Calculated properties

Crystal, Space group, Theory, Remark, Net magnetic moment [μB per atom]
Ta4SeS7, P-3m1, r2SCAN+rVV10, the magnetic order is undecided, 0.0
Sr3IrO6, #206, r2SCAN+rVV10, -, 0.0
NiRh3Al5O, #115, r²SCAN, -, 0.0
SrTa4Ru5, #123, r²SCAN, the magnetic order is undecided, 0.2
Ga2Ge2AsTe, #160, r2SCAN+rVV10, -, 0.0
Mg5O4Te, #113, r²SCAN, -, 0.0
BaCuGeO, P4/nmm, r2SCAN+rVV10, -, 0.0
Sr3Ag2As3, #71, r²SCAN, -, 0.0
Sc4Zr4C7, #139, r²SCAN, the magnetic order is undecided, 0.1
ThCuPO, #129, r²SCAN, -, 0.0
TlRhTe2, R-3m, r2SCAN+rVV10, -, 0.0
Pd4Pt2AsTe11, P-3m1, r²SCAN, -, 0.0
LiNbO2, P63/mmc, r²SCAN, -, 0.0
Ba2O(O2), P4/nmm, r²SCAN, -, 0.0
TaReO6, #4, r²SCAN, -, 0.0
Co2IrPd7, #123, r²SCAN, -, 0.8
ZnNi6O8, Fm-3m, r²SCAN, -, 0.1
HfAl2Ge, #139, PBEsol, -, 0.0
(NH4)6K3Mg7Ru2F27, #147, HSE06, -, 0.0
Pd20Sn13, #5, r²SCAN, -, 0.0
silver tantalate (AgTaO3), #148, HSE06, -, 0.0
NaPb12WS14, #148, r2SCAN+rVV10, the magnetic order is undecided, 0.1
strontium gallium sulfide (SrGa2S4), #70, r2SCAN+rVV10, -, 0.0
lanthanum orthotantalate (LaTaO4), #4, HSEsol, -, 0.0